| Compound | Symmetry | Theory | Debye temperature Θ<sub>D</sub> from the average sound velocity [K] |
|---|---|---|---|
| TaNi6Cu5 | P2/m | PBEsol | 404.0 |
| Y2Fe2CSi2 | C2/m | r2SCAN | 528.0 |
| Ba2CuAgAs2 | Amm2 | PET-MAD-S 1.6 (machine-learned potential) | 198.2 |
| MgTa2Se4 | Pnnm | r2SCAN | 303.3 |